We ran r2SCAN ΔSCF on r2SCAN+rVV10 geometries on a C atom (in C4H13N2OZr; bonded to 3 H and N; one of 4 alike) of the adsorbed product of the step O-Zr(NMe2)3* + H2O → O-Zr(NMe2)2(OH)* + HNMe2 (earlier: Zr(NMe2)4 binds at O-H and loses NMe2 as HNMe2) on hydroxylated m-ZrO2(-111) slab with 4.5 bridge-bonded OH per nm² of surface (surface coverage 0.75 nm⁻²) (remark: not checked against measurements; the product may have lower forms) and found that its C 1s core-level shift relative to C bonded to 3 H and N in gas-phase Zr(NMe2)4 is -0.90 eV, its initial-state term of the C 1s BE shift against C bonded to 3 H and N in tetrakis(dimethylamido)zirconium(IV) vapour is 0.22 eV and its final-state (screening) part of the C 1s shift (relative to C bonded to 3 H and N in gaseous Zr(NMe2)4) is -1.12 eV.

We ran r2SCAN ΔSCF on r2SCAN+rVV10 geometries on a C atom (in a molecule with no bond to the surface; bonded to H and 2 C; one of 5 alike) of intact adsorbed benzaldehyde on a-SiO2 functionalized with OH at 4.1 groups/nm² (surface coverage 0.69 nm⁻²) (remark: not checked against measurements; one small patch, and a learned potential made the glass; the surface is metastable, as it has a lower form; at best metastable, as a reacted form is lower) and found that its core-level C 1s binding-energy shift (relative to C bonded to H and 2 C in gaseous benzaldehyde, 1.39 and 1.39 Å from its heavy neighbours) is -0.52 eV, its initial-state part of the C 1s shift (relative to C bonded to H and 2 C in gaseous benzaldehyde, 1.39 and 1.39 Å from its heavy neighbours) is 0.25 eV and its final-state (screening) part of the C 1s shift (relative to C bonded to H and 2 C in gaseous benzaldehyde, 1.39 and 1.39 Å from its heavy neighbours) is -0.77 eV.

We ran RPBE ΔSCF on r2SCAN+rVV10 geometries on a C atom (in C3H9Si; bonded to 3 H and Si; one of 3 alike) of the adsorbed product of the step SiMe3(NMe2) → SiMe3* + NMe2* on Mo(110) with half a monolayer of O adsorbed at three-fold hollows in a (2×1) pattern (surface coverage 0.89 nm⁻²) (remark: not checked against measurements; the product may have lower forms; the hole is probably overscreened in this small cell) and found that its C 1s binding energy plus the adsorbate-free surface's work function, minus the 1s binding energy of C bonded to 3 H and one Si in gas-phase Me3SiNMe2 is -0.33 eV.

We ran HSE06 ΔSCF on r2SCAN+rVV10 geometries on a C atom (bonded to 2 O and C, and to Si of the surface) of intact adsorbed EtCOOH on bare Si(100) in the p(2×2) buckled-dimer reconstruction (surface coverage 0.85 nm⁻²) (remark: not checked against measurements) and found that its core-level C 1s binding-energy shift (relative to C bonded to 2 O and C in gaseous EtCOOH) is -3.55 eV.

We ran RPBE ΔSCF on r2SCAN+rVV10 geometries on a C atom (bonded to 3 H and N; one of 8 alike) of intact adsorbed Ti(NMe2)4 on bare CoSi2(111) slab whose topmost trilayer is Si–Co–Si (surface coverage 0.91 nm⁻²) (remark: not checked against measurements) and found that its ΔBE(C 1s) relative to C bound to 3 H and N in TDMAT vapor, with the surface's pre-adsorption work function φ added is -0.26 eV.

When a C atom (bonded to 3 H and C; 2.4 Å above the adsorbate-free surface's top heavy atom) of intact adsorbed C2H6 on Ru(0001), with a quarter layer of O in hcp hollows (2×2) (coverage 0.99 per nm²) is calculated with RPBE ΔSCF on r2SCAN+rVV10 geometries (remark: not checked against measurements), the chemical shift of the carbon 1s binding energy relative to C with 3 H and one C as neighbours in C2H6 vapour after adding the work function of the surface without adsorbate is -1.24 eV.

We ran RPBE ΔSCF on r2SCAN+rVV10 geometries on a C atom (bonded to 2 C and N) of intact adsorbed aniline on pristine NiAl(110) (surface coverage 1.08 nm⁻²) (remark: not checked against measurements) and found that its core-level C 1s binding-energy shift (relative to C bonded to N and 2 C in gaseous aniline, after adding the adsorbate-free surface's work function) is -0.81 eV.

When a C atom (bonded to 3 H and Ga; one of 2 alike) of intact adsorbed GaMe3 on bare AlN(10-10) (coverage 1.08 per nm²) is calculated with HSE06 ΔSCF on r2SCAN+rVV10 geometries (remark: not checked against measurements; partly dissociated, with a bond stretched by over 18%; at best metastable, as a reacted form is lower), the C 1s core-level shift relative to C bonded to 3 H and Ga in gas-phase GaMe3 is -1.17 eV.

When a C atom (bonded to 2 F, and to O and Mg of the surface) of intact adsorbed CF2 on pristine MgO(100) (surface coverage 0.71 nm⁻²) is calculated with HSE06 ΔSCF on r2SCAN+rVV10 geometries (remark: not checked against measurements; at best metastable, as a reacted form is lower), the C 1s binding energy shift relative to C bonded to 2 F in gas-phase CF2 is -5.32 eV.

When a C atom (bonded to H and 2 C; one of 5 alike) of intact adsorbed aniline on pristine TiN(100) (surface coverage 0.86 nm⁻²) is calculated with RPBE ΔSCF on r2SCAN+rVV10 geometries (remark: not checked against measurements), the EB(C 1s) + φ(adsorbate-free surface) − EB(C 1s of aniline gas, site bonded to H and 2 C with heavy atoms at 1.39 and 1.40 Å) is -2.06 eV.

We ran PBEsol ΔSCF on r2SCAN+rVV10 geometries on a C atom (bonded to 2 H and C, and to Ir of the surface; one of 2 alike) of intact adsorbed C2H4 on (2×2)-O_fcc/Ir(111) at θ_O = 0.25 (surface coverage 0.98 nm⁻²) (remark: not checked against measurements) and found that its chemical shift of the carbon 1s binding energy relative to C with 2 H and one C as neighbours in C2H4 vapour after adding the work function of the surface without adsorbate is -1.53 eV.

When a C atom (in C8H11O2Si; bonded to H and 2 C; one of 5 alike) of the adsorbed product of the step O-H* + SiPh(OMe)3 → O-SiPh(OMe)2* + MeOH on hydroxylated monoclinic HfO2(-111), with 2.3 terminal OH and 2.3 bridging OH per nm² (coverage 0.76 per nm²) is calculated with r2SCAN ΔSCF on r2SCAN+rVV10 geometries (remark: not checked against measurements; the product may have lower forms), the core-level C 1s binding-energy shift (relative to C bonded to H and 2 C in gaseous SiPh(OMe)3, 1.39 and 1.40 Å from its heavy neighbours) is -0.52 eV, the initial-state part of the C 1s shift (relative to C bonded to H and 2 C in gaseous SiPh(OMe)3, 1.39 and 1.40 Å from its heavy neighbours) is 0.16 eV and the final-state (screening) part of the C 1s shift (relative to C bonded to H and 2 C in gaseous SiPh(OMe)3, 1.39 and 1.40 Å from its heavy neighbours) is -0.68 eV.

When the C-Ga pair (C_{Al}–Ga_{Al}) in corundum (Al2O3) (charge +1, atom: C with 3 O at 1.30 Å, part of the defect) is calculated with HSE06 ΔSCF on r2SCAN geometries (remark: such values missed their lab check), the C 1s core-level binding energy shift relative to substitutional C on the Al site in charge state +1 is -0.03 eV.

We ran r2SCAN ΔSCF on the Si-C pair (Si_{C}–C_{i}) in diamond (C) (charge -2, atom: C with 3 C at 1.33 to 1.39 Å, part of the defect) (remark: such values missed their lab check) and found that its ΔEB(C 1s) relative to the perfect crystal is -7.29 eV, its initial-state contribution to the C 1s core-level shift relative to the perfect crystal is -6.78 eV and its final-state relaxation contribution to the C 1s BE shift from the perfect-lattice value is -0.51 eV.

When a C atom (in C6H18N3Zr; bonded to 3 H and N; one of 6 alike) of the adsorbed product of the step N-H* + Zr(NMe2)4 → N-Zr(NMe2)3* + HNMe2 on β-Si3N4 (0001) facet functionalized with NH2 at 6.0/nm² and NH at 6.0/nm² (surface coverage 0.67 nm⁻²) is calculated with PBEsol ΔSCF on r2SCAN+rVV10 geometries (remark: not checked against measurements; the product may have lower forms), the C 1s core-level shift relative to C bonded to 3 H and N in gas-phase Zr(NMe2)4 is -1.79 eV.

When a C atom (bonded to 4 Si at 1.87 to 1.91 Å; 4.9 Å from the defect's centre; 3.8 Å into the 4H-SiC from the interface at the Si face (0001) of 4H-SiC) at interstitial H (charge -1; 7.1 Å into the 4H-SiC from the interface at the C face (000-1) of 4H-SiC) in a stack of nitrided SiO2 on the 4H-SiC{0001} faces is calculated with PBEsol ΔSCF on HSE06 geometries (remark: atoms' shifts narrowly missed their lab check; one small model of the interface), the C 1s core-level shift (CLS) referenced to the average binding energy inside the 4H-SiC with the defect absent is -0.28 eV, the ΔE_init(C 1s) relative to the mean binding energy inside defect-free 4H-SiC is -0.29 eV and the screening term in ΔEB(C 1s), with the mean line inside the defect-free 4H-SiC taken as zero is 0.01 eV.